First-principles data

EuF3 in Pnma by r²SCAN -> net magnetization 1.5 Bohr magnetons per atom